Computed values

crystal  case  functional  remark  log10 of the equilibrium fractional coverage by the intact molecule at 250 °C, ignoring reactions
methylated amorphous SiO2 (a model of SiOCH), with 2.8 Si-CH3 and 1.4 OH per nm²  MoO2Br2 adsorbed, 1.45 nm² cell, gas at 10 Pa  transition-state theory on optB88-vdW//r2SCAN+rVV10  not checked against measurements; one patch of a glass that a learned potential made; the slab may have a lower form  -6.2